DFT results

- monoclinic FeCoNi4 (P2_1/m): EAM (force field) G_Hill 71.38 GPa, VRH-averaged elastic modulus E 187.4 GPa, Voigt-Reuss-Hill Poisson ratio ν_VRH 0.313, longitudinal wave speed c_L in a polycrystal 5.471 km/s, transverse elastic wave velocity in the polycrystal 2.856 km/s, Debye temperature from elastic constants 427.0 K
- triclinic C14H14N4O4 (P-1), biaxially strained by +4.5% in the (100) plane: rVV10 (remark: doubtful) direction-averaged hole mass m_h (harmonic mean) 8.831 mₑ
- trigonal TiWNbC3 (P3m1): PBEsol computed band gap 0.00 eV
- monoclinic V10Cr (C2/m): PBEsol electronic density of states near the Fermi level (within about 0.4 eV) 1.516 states/eV per atom, G_Hill 33.56 GPa, VRH-averaged elastic modulus E 95.43 GPa, Voigt-Reuss-Hill Poisson ratio ν_VRH 0.422, longitudinal wave speed c_L in a polycrystal 6.107 km/s, transverse elastic wave velocity in the polycrystal 2.248 km/s
- Pb4Bi4Se5Te5 (Pm), +2.4% biaxial strain in the (001) plane, other dimensions held: r2SCAN computed band gap 0.85 eV
- In3AlP2Sb2 (P3m1), +1% biaxial strain in the (10-10) plane, other dimensions held: PBEsol ΔE vs. the undeformed cell 2.161 meV per atom, average in-plane stress (σ_xx + σ_yy)/2 (tensile > 0) 1.228 GPa
- monoclinic TaNbI6Br2 (C2), +1.5% strain along the [010] axis, no transverse cell relaxation: SG4 (remark: doubtful) direction-averaged hole mass m_h (harmonic mean) 0.887 mₑ
- BaSrCa4P2As2 (I4mm), on the lattice of BaSrCa4P2Sb2: DD-RSH-CAM computed band gap 1.94 eV
- orthorhombic AlTa3 (Immm): r2SCAN D_calc 13.43 g cm⁻³, average nearest-neighbor distance 2.816 Å, length of lattice vector a 3.570 Å, b-axis length 4.489 Å, lattice parameter c 8.796 Å, mean first-shell distance ⟨R⟩ for the Ta site 2.992 Å
- monoclinic AlBNP (C2/m), in the unit cell of GaBNP: rev-vdW-DF2 direction-averaged hole mass m_h (harmonic mean) 0.556 mₑ
- monoclinic Li2SnGeSe4 (Cm), in the unit cell of Li2SnGeS4: LDA computed band gap 0.74 eV
- TiMo2AlC2 (P63/mmc): MS1 volume 12.1 Å³ per atom